First-principles data

According to ωB97M-V//ωB97X-D3(BJ), gaseous BiMe (name: methylbismuth) has a Bi 6p AO contribution to the excess-electron MO (optimized anion) of 97 % and an RMS radius of the excess-electron orbital in the relaxed anion of 2.1 Å.
At the ωB97M-V//ωB97X-D3(BJ) level, gaseous BiI3 (name: bismuth triiodide) shows a Bi 6p AO contribution to the excess-electron MO (optimized anion) of 70 %, an I 5p AO contribution to the excess-electron MO (optimized anion) of 27 % and an RMS radius of the excess-electron orbital in the relaxed anion of 2.3 Å.
According to ωB97M-V//ωB97X-D3(BJ), gaseous Bi(OMe)2 (name: dimethoxobismuth) has a Bi 6p AO contribution to the excess-electron MO (optimized anion) of 93 % and an RMS radius of the excess-electron orbital in the relaxed anion of 2.0 Å.